First-principles data

Ti4CoAl3 [Cm] | PET-OMat-S (machine-learned potential) | bulk modulus B: 115 GPa
monoclinic C5H4Br2OS2 [C2/c], at 4 GPa | vdW-DF-cx | mh* (harmonic average over directions): 0.756 m0
TaNiAgAl [F-43m] | DFT (PBEsol) | average volume per atom: 15 Å3/atom
cubic BaNbO3 [Pm-3m], at 12 GPa | PET-OMat-S (machine-learned potential) | GH: 98.58 GPa | modulus of elasticity (Hill average): 256.5 GPa | stiffness matrix element C11: 399.7 GPa | stiffness matrix element C12: 122.3 GPa | stiffness matrix element C44: 78.23 GPa | polycrystalline Poisson's ratio ν (Hill average): 0.301